Simulation summary

## trigonal AlPSiS (P3m1, trigonal), 2D form, 3 ML
HLE16 results
electron effective mass m*: 0.40 m0

## rhombohedral ordered Cd0.5Zn0.5S0.75Se0.25(11-20) surface (R3m, rhombohedral), 6.0 Å thin film
HISS results
conduction band minimum below the vacuum level: 3.50 eV

## triclinic YPSe4 (P-1, triclinic)
HSE06+D3(BJ) results
calculated bandgap: 2.00 eV

## Cs2CaCdI6, thin (10-10)-oriented layer, roughly 7 Å in thickness, outermost I sites occupied by Cl
HSE06 results
calculated bandgap: 3.97 eV

## cubic ordered Mg2Si0.25Sn0.75(111) surface (Pm-3m, cubic), 11.5 Å thin film
HISS results
calculated smallest valence-to-conduction band gap at the same k-point: 0.824 eV

## tetragonal Ti3Ni2 (P4/mmm, tetragonal)
PBEsol results
density of states N(E) averaged over approximately E_F ± 0.2 eV: 1.236 states/eV per atom

## monoclinic Ba2RuO2Se2(010) surface (C2/m, monoclinic), 10.0 Å thin film
HSE06 results
net magnetic moment μ: 0.29 μB per atom

## hexagonal Sc3As2Te (P6_3/mmc, hexagonal), Se at the Te position (Se_Te), substituted fraction x = 1/8
r²SCAN results
energy of substitution: -0.77 eV

## monoclinic ordered In0.5Ga0.25Al0.25P (Pc, monoclinic), neutral In-on-P antisite defect (In_P) (next to 1 Al, 2 Ga and 1 In), periodic cell with 32 atoms
PBE0 results
remark: doubtful: the moment doesn't fit the electron count, so bands are partly filled on this k-mesh
calculated maximum bandgap in the neighbourhood of the Fermi energy: 0.362 eV
calculated energy separation between the highest filled and lowest empty states: 0.000 eV
cell spin magnetic moment: 1 Bohr magnetons
maximum local spin moment: 0.120 Bohr magnetons
lab value: undoped In0.5Ga0.25Al0.25P (alloy, F-43m): band gap 2.25 eV (disordered alloy, at direct-indirect crossover composition)

## rhombohedral CoNi2Cu (R-3m, rhombohedral)
PBEsol results
frequency of the lowest Γ-point optical mode (negative values denote imaginary frequencies): 102.5 cm⁻¹

## rhombohedral ordered Sn0.5Ge1.5O3 (R3, rhombohedral)
r²SCAN+rVV10 results
atomic volume: 14.2 A^3/atom

## cubic MgRuNiAl (F-43m, cubic), neutral Al-on-Ni antisite defect (Al_Ni), 32-atom cell, μ_i = μ_i(pure element)
optB86b-vdW results
remark: doubtful: it includes the strain energy of another functional's geometry
energy of formation: 0.34 eV

## tetragonal ordered CdS0.25Te0.75 (P-4m2, tetragonal)
HSE06 results
calculated maximum bandgap in the neighbourhood of the Fermi energy: 1.421 eV
calculated energy separation between the highest filled and lowest empty states: 1.421 eV

## ordered SnTe0.25S1.75, neutral Sn vacancy (V_Sn) (next to 6 S) in a sheet, periodic cell with 36 atoms
HSE06 results
remark: doubtful
conduction band minimum below the vacuum level: 5.23 eV

## CsCl-type ruthenium monoaluminide, Bi at the Ru position (Bi_Ru), substituted fraction x = 1/16
MS1 results
remark: doubtful: it includes the strain energy of another functional's geometry
energy of substitution: 2.36 eV

## tetragonal ScRhCu2(100) surface (I4/mmm, tetragonal), 3.7 Å thin film
LDA results
density of states N(E) averaged over approximately E_F ± 0.2 eV: 0.420 states/eV per atom